Computed values

Compound	Space group	Case	Theory	Remark	Result
diamond cubic Si	Fd-3m, #227	substitutional sulfur dopant neighboring an interstitial oxygen atom (S_{Si}–O_{i}), μ_tot(q = +1) = 1 μB, μ_tot(q = 0) = 0 μB, q = 0 in a metastable atomic configuration	HISS	-	generalised configuration coordinate offset ΔQ between the +1 and 0 charge states 0.90 amu^½ Å; maximum atomic displacement between charge states +1 and 0 0.08 angstrom
m-HfO2	-	scandium on the hafnium site neighboring an oxygen-site vacancy (Sc_{Hf}–V_{O}), 3-coordinate O site, mean O–Hf bond length 2.08 Å, spin-only moments 1 μB (charge +2) and 0 μB (charge +1)	HISS	-	generalised configuration coordinate offset ΔQ between the +2 and +1 charge states 3.35 amu^½ Å; maximum atomic displacement between charge states +2 and +1 0.24 angstrom
hexagonal GaN	-	iron on the gallium site neighboring an interstitial fluorine atom (Fe_{Ga}–F_{i}), μ_tot(q = +1) = 3 μB, μ_tot(q = 0) = 4 μB, q = +1 in a metastable atomic configuration	r²SCAN	the same atoms are lower as another defect; the pair isn't bound at some charges; one charge would lose its carrier to a band	generalised configuration coordinate offset ΔQ between the +1 and 0 charge states 0.72 amu^½ Å; maximum atomic displacement between charge states +1 and 0 0.05 angstrom
cubic In2O3	-	arsenic on the oxygen site (As_{O}), μ_tot(q = +3) = 0 μB, μ_tot(q = +2) = 1 μB, q = +3 in a metastable atomic configuration	HISS	it has rearranged away from the named sites; one charge is never the lowest (negative U)	generalised configuration coordinate offset ΔQ between the +3 and +2 charge states 7.14 amu^½ Å; maximum atomic displacement between charge states +3 and +2 1.11 angstrom
α-Al2O3	R-3c	interstitial W, net spin 0 μB at charge +4 and 1 μB at charge +3	DD-r²SCAN	the same atoms are lower as another defect; one charge is never the lowest (negative U); the spin is unsure; a lower electronic state was found; it has rearranged away from the named sites	generalised configuration coordinate offset ΔQ between the +4 and +3 charge states 2.70 amu^½ Å; maximum atomic displacement between charge states +4 and +3 0.19 angstrom
α-quartz SiO2	P3221, #154	carbon on the silicon site neighboring an oxygen-site vacancy (C_{Si}–V_{O}), μ_tot(q = 0) = 0 μB, μ_tot(q = -1) = 1 μB, q = -1 in a metastable atomic configuration	HISS	-	generalised configuration coordinate offset ΔQ between the 0 and -1 charge states 5.19 amu^½ Å; maximum atomic displacement between charge states 0 and -1 0.58 angstrom
rhombohedral LaAlO3	R-3c	Cu on Al's site, net spin 0 μB at charge +2 and 1 μB at charge +1	DD-r²SCAN	the spin is unsure	generalised configuration coordinate offset ΔQ between the +2 and +1 charge states 1.57 amu^½ Å; maximum atomic displacement between charge states +2 and +1 0.12 angstrom
zinc-blende GaAs	F-43m	Pd on Ga's site, net spin 3 μB at charge 0 and 2 μB at charge -1	r²SCAN	the spin is unsure	generalised configuration coordinate offset ΔQ between the 0 and -1 charge states 2.55 amu^½ Å; maximum atomic displacement between charge states 0 and -1 0.09 angstrom